Calculated properties

With self-consistent phonons (a learned potential corrected by r2SCAN, on DFT's structure as the potential relaxed it when warm), we obtain for BiSn₄PTe₄ [R3m, No. 160] a vibrational anharmonicity σ at 300 K calculated by SCPH with an r2SCAN-corrected machine-learning force field of 0.38.